DFT results

With DFT-r2SCAN, we obtain for PtCuPSe2 [Cmc21, orthorhombic] (in the unit cell of PtCuPS2) an avg. NN distance r_NN of 2.260 Å and a ⟨d_NN⟩ (Se site, 4-fold coordination) of 2.339 Å. Calculations on PdNiO2 [R-3m, rhombohedral] (+1% biaxial (0001) strain at constant perpendicular cell length) with DFT-r2SCAN yield an avg. NN distance r_NN of 1.951 Å, a shortest bond length from Ni to its first coordination sphere of 1.932 Å and a longest Ni–neighbour distance in the first coordination sphere of 1.932 Å.